HSE06 gives a Si dangling bond (backed by two Si and one Ge) with added H near the interface of HfO2/SiO2 on Si0.5Ge0.5(001) strained to Si (0.6 Å into the Si0.5Ge0.5 from interface 1, the upper (001) face of Si0.5Ge0.5 against SiO2) (remark: one site in one model; a lower structure may be missing; this method missed its lab check) a binding energy (positive if bound) relative to a free H atom (charge 0 before and after) of 3.46 eV, a binding energy (positive if bound) relative to a free H atom (Fermi level at the VBM of Si0.5Ge0.5) of 3.46 eV, a binding energy (positive if bound) relative to a free H atom (Fermi level at mid-gap of Si0.5Ge0.5) of 3.39 eV and a binding energy (positive if bound) relative to a free H atom (Fermi level at the CBM of Si0.5Ge0.5) of 3.02 eV.

r2SCAN predicts that a Si dangling bond (backed by three Si) with added H near the interface of SiO2 on Si(001) (model 3) (0.9 Å on the silicon side of interface no. 2) (remark: one site in one model; a lower structure may be missing; the same calculation in HSE06 missed its lab check) has a binding energy (positive if bound) relative to a free H atom (charge 0 before and after) of 3.39 eV, a binding energy (positive if bound) relative to a free H atom (Fermi level at the VBM of Si) of 3.39 eV, a binding energy (positive if bound) relative to a free H atom (Fermi level at mid-gap of Si) of 3.39 eV and a binding energy (positive if bound) relative to a free H atom (Fermi level at the CBM of Si) of 3.30 eV.